{"compound": "(0001)-oriented D024 TiPd3 surface", "space_group": "P6_3/mmc", "system": "11.3-Å-thick slab", "method": "PBE", "work function Φ [eV]": 4.97}
{"compound": "CaCd3", "system": "(111) film, about 13 Å thick, with Y for the outermost Ca", "method": "PBEsol", "remark": "doubtful", "D(E) averaged from about 0.2 eV below to about 0.2 eV above EF [states/eV per atom]": 0.628}
{"compound": "monoclinic InGa2P3", "space_group": "Cm", "system": "substitutional arsenic impurity at the phosphorus site (next to 3 Ga and 1 In), -3.6% equibiaxial strain in (11-20) ∥ cubic {110}, replacing 1 in every 12", "method": "HSE06@PBE", "calculated largest Eg near the Fermi energy [eV]": 1.384, "calculated electronic gap between occupied and empty levels [eV]": 1.384}
{"compound": "fcc magnesium", "system": "neutral interstitial magnesium, 27 atoms per supercell", "method": "r²SCAN+D3(BJ)", "D(E) averaged from about 0.4 eV below to about 0.4 eV above EF [states/eV per atom]": 0.388}
{"compound": "cubic perovskite strontium hafnate", "method": "PBEsol", "ω_max(Γ) of the simulation cell [cm⁻¹]": 874.4}
{"compound": "(010)-oriented orthorhombic Mg3NiC4 surface", "space_group": "Immm", "system": "8.6-Å-thick slab", "method": "r2SCAN", "electron affinity [eV]": 3.57}
{"compound": "hexagonal perovskite cesium magnesium chloride", "system": "neutral interstitial cesium, 30 atoms per supercell", "method": "TPSS", "net magnetic moment of the simulation cell (spin only) [μB]": 1, "largest single-site spin moment (m_max) [μB]": 0.131}
{"compound": "monoclinic In2Ga4AsSb5", "space_group": "Pm", "method": "PBEsol", "formation energy per atom [eV/atom]": -0.09}
{"compound": "(001)-oriented monoclinic InGaS3 surface", "space_group": "C2/m", "system": "21.0-Å-thick slab", "method": "PET-OMAD-S (machine-learned potential)", "surface energy [J m⁻²]": 0.72}
{"compound": "(11-20)-oriented rhombohedral Ru4Co3 surface", "space_group": "R-3m", "system": "3.9-Å-thick slab", "method": "SevenNet-l3i5 (machine-learned potential)", "surface energy [J m⁻²]": 2.79}
{"compound": "(11-20)-oriented trigonal PtSeTe surface", "space_group": "P3m1", "system": "11.8-Å-thick slab", "method": "PBE", "D(E) averaged from about 0.2 eV below to about 0.2 eV above EF [states/eV per atom]": 0.403}
{"compound": "monoclinic VPtSSe3", "space_group": "Pm", "method": "PBE+D3(BJ)", "net spin moment [Bohr magnetons per atom]": 0.16}